Computed values

GaBPAs (space group #160), under biaxial strain of +1.2% in the (0001) plane | optB88-vdW | average volume per atom: 18.1 A^3/atom
Al5Ga2P7 (space group #160), [11-20] axis strained uniaxially by +2% | HSE06 | average volume per atom: 20.6 A^3/atom